Computed values

Task: estimate the N12 result for IrRuCuAl [F-43m].
Answer: bulk modulus B 227 GPa